First-principles data

Calculations on SiBr2I(ads) → SiBrI(ads) + Br(ads) on HfSi(210) (Si termination, b < c < a setting) with RPBE//rev-vdW-DF2 (remark: not checked against measurements) yield a Δ_rE for separately adsorbed species of -0.36 eV.
With RPBE//rev-vdW-DF2, we obtain for the reaction Al(CH3CH(CH2)CH3)2(dmap)* → Al(CH3CH(CH2)CH3)2* + dmap* on Al/Ni-terminated NiAl(110) (dmap: 1-dimethylamino-2-propoxide) (remark: only an estimate, as no saddle converged; the reactant is unbound in this method, so this means little) an activation energy (E_a) relative to the adsorbed reactant state of 0.77 eV.
With rev-vdW-DF2, we obtain for a 3-atom Rh cluster on β-Si3N4(10-10) with 4.5 NH2 and 4.5 NH per nm² (lowest form found, unreacted with the surface) (remark: the same calculation in r2SCAN+rVV10 missed its lab check; an atom lies within the surface; may include a change of the surface itself; the flat form isn't level) a binding energy per atom relative to isolated adatoms (positive = bound) of 0.95 eV and a ΔE for detaching one adatom to infinite separation on the surface of 1.74 eV.
With DFT (r2SCAN), we obtain for a Zn atom (bonded to 4 O; 3.38 Å from the defect) at interstitial H (charge -1; as a hydroxyl; nearest metals In at 2.5 Å, In at 2.5 Å, In at 2.6 Å, Zn at 2.9 Å and Ga at 3.1 Å) in amorphous InGaZnO4 (remark: not checked against measurements; a learned potential made the glass; metals trap two of the electrons, and in HSE06 such forms are almost never as stable as charge +1; includes a lasting rearrangement of the glass; without the cell's charged background, about 0.2 eV higher per unit of positive charge; with the core hole its sign may differ) an initial-state chemical shift of the Zn 1s binding energy from its mean in the defect-free film of 0.03 eV and an initial-state chemical shift of the Zn 1s XPS binding energy from the same atom's defect-free value of 0.13 eV.
With r²SCAN-D4/SMD//B3LYP-D4 with no outer waters and a literature proton hydration energy, we obtain for the aqueous-phase deprotonation [Ca(NH3)(H2O)7]²⁺ → [Ca(NH3)(OH)(H2O)4]⁺ + H⁺ + 2 H2O (remark: the same calculation in ωB97M-V/SMD missed its lab check; the method's mean absolute error on like measurements is 4.0 log units) a −log K_a at 25 °C of 14.9.
With HSE06 + Boltzmann transport with a constant mean free path, we obtain for hexagonal Ca5Pb3 (P6_3/mcm, no. 193) (r2SCAN structure) (remark: not checked against measurements) an orbital contribution to the transverse MR ratio (3-axis avg., B·λ = 100 T·nm) of 2.6 %, an orbital contribution to the transverse MR ratio (3-axis avg., B·λ = 1000 T·nm) of 58 %, a longitudinal orbital MR (three-axis average, field × mean free path = 100 T nm) of 1.1 % and a longitudinal orbital MR (three-axis average, field × mean free path = 1000 T nm) of 12 %.
Calculations on an ordered monolayer of the phosphonic acid C18H39O3P (R-PO(OH)2 → RPO3H* + H*, R = octadecyl, H* on a surface anion) on bare rutile SnO2(110) (3.11 molecules per nm², 2 per cell) with BEEF-vdW on rev-vdW-DF2 geometries (remark: not checked against measurements; sensitive to the slab's thickness; a proton has passed between the heads, so the equation gives their average form) yield a ΔE_rxn per molecule (vs uncoated surface + gas, negative if favourable) of -3.86 eV.
With DD-RSH-CAM, we obtain for Cl in an interstitial position (Cl_i) in C-type scandium(III) oxide (remark: a lower state may be missing; the host's gap may be too wide; this method missed its lab check) a (1+/3+) transition level above the valence band of 1.71 eV and a (1+/3+) transition level below the conduction band of 5.57 eV.